Simulation summary

PBEsol gives Pt5PdCo6 in Immm (+1.6% biaxial strain in the (001) plane) an average volume per atom of 13 A^3/atom.
HISS gives orthorhombic HgFeCd2Te4 in Pmm2, #25 (+2.25% [010] uniaxial strain) a largest single-site spin moment (m_max) of 3.692 μ_B, a strain-induced change in total energy of 2.429 meV atom⁻¹ and a uniaxial tensile stress (negative in compression) of 1.026 GPa.